a test of r2SCAN+U's magnetic order (no splitting calculated) run on orthorhombic MoPO4 (Cmcm) (remark: not an altermagnet) finished: mean altermagnetic splitting in HSE06 = 0.000 eV
a test of r2SCAN's magnetic order (no splitting calculated) run on 2H-barium manganite (P6_3/mmc) (remark: not an altermagnet) finished: mean altermagnetic splitting in HSE06 = 0.000 eV
a test of r2SCAN+U's magnetic order (no splitting calculated) run on orthorhombic MnOF (Pmn2_1) (remark: not an altermagnet) finished: mean altermagnetic splitting in HSE06 = 0.000 eV
HSE06 run on tetragonal ScOsO4 (I4_1md) finished: mean altermagnetic splitting in HSE06 = 0.166 eV
a study of an altermagnet's splitting in HSE06 (with r2SCAN+U's k-mesh correction) run on orthorhombic CoBrCl (I2_12_12_1) (remark: from a coarse k-mesh) finished: mean altermagnetic splitting in HSE06 = 0.062 eV
HSE06 run on tetragonal AlV2O4 (I4_1md) finished: mean altermagnetic splitting in HSE06 = 0.079 eV
a test of r2SCAN+U's magnetic order (no splitting calculated) run on tetragonal CdNi2O4 (I4_1/amd) (remark: not an altermagnet) finished: mean altermagnetic splitting in HSE06 = 0.000 eV
a test of r2SCAN+U's magnetic order (no splitting calculated) run on Ni5O4(AsO4)2 (C2) (remark: not an altermagnet) finished: mean altermagnetic splitting in HSE06 = 0.000 eV
a test of r2SCAN+U's magnetic order (no splitting calculated) run on tetragonal chromium niobate (I4_1md) (remark: not an altermagnet) finished: mean altermagnetic splitting in HSE06 = 0.000 eV
a study of an altermagnet's splitting in HSE06 (with r2SCAN's k-mesh correction) run on HgMnF4 (I41md) (remark: from a coarse k-mesh) finished: mean altermagnetic splitting in HSE06 = 0.049 eV
HSE06 run on tetragonal BaCoRuO5 (P4_2/mmc) finished: mean altermagnetic splitting in HSE06 = 0.119 eV
a test of r2SCAN's magnetic order (no splitting calculated) run on monoclinic sodium hexafluoronickelate(III) (P2_1/c) finished: mean altermagnetic splitting in HSE06 = 0.000 eV